First-principles data

crystal; space group; system; theory; remark; result
Y3CoO6; Cmc2_1, orthorhombic; -; Meep, on r2SCAN with the gap of HSE06; -; "WGP extinction ratio at 193 nm 13.1 dB; TM transmittance of the wire-grid polarizer at 193 nm 48 %"
YFe5Ga7; Imm2, orthorhombic; -; r2SCAN, for the best-conducting or the mean polarisation; above a zero of ε1 at 0.93 eV that is too damped to count; lowest plasmon energy (best-conducting or mean polarization) 15.20 eV
Ca3Rh4Sn4; I-43m, cubic; -; r2SCAN, intrinsic part, bands filled at 300 K; -; "collinear spin Hall conductivity from r2SCAN with spins parallel to the spin current 0 ħ/e S/cm; spin Hall conductivity (r2SCAN) 332 ħ/e S/cm"
MgSnAs2; P-4m2, tetragonal; -; r2SCAN+rVV10; -; "G 25 GPa; Young's modulus 64 GPa"
FeBe3; Pm-3m; transition: Curie; r2SCAN linear response, Monte Carlo; -; Curie temperature from linear response 1029 K
RbHI2; I4/mcm, tetragonal; -; DFT-r2SCAN; -; ΔEf -0.88 eV per atom
Sc3AlO6; Cmc2_1, orthorhombic; -; DFT-r2SCAN; -; ΔEf -3.65 eV per atom
SiPN3; P2_1, monoclinic; -; DFT-HSE06; -; "calculated smallest valence-to-conduction band separation at the same k-point 5.89 eV; ρ_calc 3.00 g/cm3; formation energy with respect to competing phases 15 meV/atom"